Calculated properties

| compound | space group | case | method | remark | result |
|---|---|---|---|---|---|
| CaRhAl₁₁ | No. 2 | - | HSE06 | - | density of states within about 0.4 eV of the Fermi level 0.310 states/eV per atom |
| lithium hafnium chloride | No. 148 | 2D form, 2 layers | LDA | - | ionization energy 8.55 eV |
| Mg₆Pd₂Cu | No. 164 | iron on the copper site (Fe_Cu), 1 in 4 | r²SCAN+rVV10 | - | substitution energy 1.25 eV |
| In3AsSb2 | C2/m | (100) surface, 9.1 Å film | optB88-vdW | doubtful: it includes the strain energy of another functional's geometry | surface energy 0.40 J/m2 |
| Sc₂CF₂ | - | 2D form | PBEsol | - | electron affinity 4.03 eV |
| HfCrP | - | film with its surfaces parallel to the (001) planes, about 8 Å thick | PBEsol | - | work function 4.08 eV |
| hexagonal molybdenum ditelluride | - | iridium on the molybdenum site (Ir_Mo), 1 in 8 | rVV10 | - | theoretical gap between filled and empty levels 0.000 eV |
| Rh4Sn3Sb | Pm | - | r²SCAN+SOC | - | density of states within about 0.4 eV of the Fermi level 0.412 states/eV per atom |
| NiAgAl₂ | No. 123 | neutral nickel on the aluminum site (Ni_Al), 32-atom cell | r²SCAN | - | density of states within about 0.4 eV of the Fermi level 0.323 states/eV per atom |
| YPt₂In (010) surface | No. 11 | 10.9 Å film | SOGGA | doubtful | density of states within about 0.2 eV of the Fermi level 0.526 states/eV per atom |
| Bi3SbS6 | - | (110) film, about 8 Å thick (on the ordered crystal's own axes) | mTASK | - | ionization energy 5.07 eV |
| V₃Fe₃Al₂ | No. 160 | neutral vacant iron site (Va_Fe) (site 3 of 3), 32-atom cell, from the pure elements | r²SCAN | doubtful | formation energy 2.47 eV |